evGW0@r2SCAN gives monoclinic RuO₄ (ruthenium tetroxide) [C2/c, no. 15] a computed bandgap energy of 5.19 eV.